DFT results

According to PBEsol, a (11-20)-oriented surface of hexagonal K4MgCdSn2 [P-6m2] (5.2 Å film) has an E_vac − E_CBM of 2.2 eV.
At the PBEsol level, the (001) surface of EuI2 [P21/c] (7.7 Å film) shows a surface energy γ of 0.3 J m⁻².
At the PET-MAD-S 1.6 (machine-learned potential) level, a (10-11)-oriented surface of rhombohedral Y4Ir2Pd [R-3m] (8.2 Å film) shows a surface energy γ of 1.3 J m⁻².
At the HSEsol level, the (100) surface of MgCd2Hg2S5 [Imm2] (8.2 Å film) (remark: doubtful: it includes the strain energy of another functional's geometry) shows a surface energy γ of 0.4 J m⁻².
At the HSE06 level, monoclinic Cd2Zn6SeS5Te2 [Cm] shows a calculated band gap Eg of 1.4 eV.
According to r2SCAN, Br substituting for Se (site 2 of 6) in BiAs3Se6 [P21/m] (1 in 24) has a length of lattice vector a of 11.94 angstrom, a unit-cell edge length b of 3.910 angstrom, a cell parameter along the c axis of 12.21 angstrom, an avg. dopant–NN distance (3 neighbors) of 2.930 angstrom and a ΔV_atom/V_atom of 0.164 %.
According to r²SCAN+SOC, the Sr_Y defect in rhombohedral CaY2Al9 [R-3m] (1 in 8) has a near-Fermi-level density of states (DOS, window half-width ≈ 0.4 eV) of 0.423 states/eV per atom.
At the PBEsol level, Ca2Ag2Zn [C2/m] shows a calculated band gap Eg of 0.0 eV.